We ran r2SCAN+rVV10 on triclinic C20H16Cl2N2O4Zn2 (P-1, No. 2) and found that its average electron effective mass is 5.40 mₑ.